Formula	Symmetry	Functional	Result
C18H28CoF6O6	P-1	r²SCAN+rVV10	number of 2p electrons per oxygen atom in filled states 4.6; occupied O 2p band center relative to the valence band maximum -5.28 eV; number of 2p electrons per fluorine atom in filled states 5.0; occupied F 2p band center relative to the valence band maximum -7.46 eV
CsLaHgCl6	P-31c	r²SCAN+rVV10	number of 5p electrons per cesium atom in filled states 6.0; occupied Cs 5p band center relative to the valence band maximum -5.88 eV; number of 5d electrons per lanthanum atom in filled states 1.5; number of 4f electrons per lanthanum atom in filled states 0.2; occupied La 4f band center relative to the valence band maximum -0.90 eV; number of 5d electrons per mercury atom in filled states 10